Formula & Space group & Method & Result \\
\hline
ZnMnPa$_{2}$O$_{8}$ & C2, monoclinic & r²SCAN & Mn quadrupolar coupling magnitude 17.7 MHz; highest-frequency Mn NQR line 5.17 MHz \\
Cr$_{4}$MnAl & P4/mmm, tetragonal & r²SCAN & Al quadrupolar coupling magnitude 1.15 MHz; highest-frequency Al NQR line 0.344 MHz \\
La2MnPt7P3 & I-4m2 & r²SCAN & Mn quadrupolar coupling magnitude 1.53 MHz; highest-frequency Mn NQR line 0.431 MHz \\
Sr2Pd2Ga & C2/c & r²SCAN & Pd quadrupolar coupling magnitude 185 MHz; highest-frequency Pd NQR line 51.0 MHz; V$_{zz}$(Ga) -3.07 ×10²¹ V/m²; η of the EFG at Ga 0.25; Ga quadrupolar coupling magnitude 12.7 MHz; highest-frequency Ga NQR line 6.42 MHz \\